[DFT-HSE06] tetragonal K4Ag3F10 (potassium silver fluoride) in I4/mmm, tetragonal: sizes of the largest moments within atomic spheres (Ag) = 0.62 μB, sizes of the largest moments within atomic spheres (F) = 0.12 μB
[r²SCAN+rVV10] Ruddlesden-Popper Ba2ZrS4: volume = 27.7 Å³ per atom
[r²SCAN+U+rVV10] triclinic Rb2MnGeI6 in P1, triclinic: volume = 42.3 Å³ per atom
[r²SCAN+rVV10] orthorhombic AgTe (silver telluride) in Pnma, orthorhombic: gap slope with pressure = -19.0 meV/GPa, calculated gap slope with log volume = 0.70 eV, calculated least direct gap slope with log volume = -0.36 eV, hydrostatic bulk modulus = 37.1 GPa
[DFT-r2SCAN] hexagonal intermetallic ZrCoGa in P-62m, hexagonal: resistivity times mean free path along worst axis = 78.8 ×10⁻¹⁶ Ω m²
[DFT-r2SCAN] SrPd2Ag3 in P6/mmm: mean Bader basin volume (Sr) = 19.2 Å³, mean Bader basin volume (Pd) = 20.4 Å³, mean Bader basin volume (Ag) = 20.4 Å³
[DFT-r2SCAN] orthorhombic Hg5O4Br2 in Ibam, orthorhombic: mean electron effective mass = 0.24 electron masses
[DFT-r2SCAN] orthorhombic intermetallic NbRh5Pt6 in Immm, orthorhombic: mean Bader basin volume (Nb) = 11.2 Å³, mean Bader basin volume (Rh) = 13.9 Å³, mean Bader basin volume (Pt) = 16.1 Å³